First-principles data

Calculations on the (101) surface of Ni2Cu (I41/amd) (10.3 Å film) with r2SCAN yield a calculated energy gap of 0.0 eV.